{"formula": "ordered Ge₀.₅Si₂.₅N₄", "sg": "Pm, monoclinic", "case": "+3% biaxial strain parallel to (001), zero out-of-plane strain", "xc": "HSE06@PBE", "calculated bandgap [eV]": 5.0}